Q: What does DFT (PBEsol) give for TaV<sub>3</sub>Cu<sub>2</sub> (Amm2, no. 38)?
A: The formation energy from the elements is 0.05 eV per atom.

Task: estimate the r²SCAN+D3(BJ)-ATM result for α-Si3N4 (P31c).
Answer: formation energy from the elements -1.33 eV per atom
In the lab, Si3N4 (P31c) shows a formation enthalpy of -828.9 kJ/mol (α).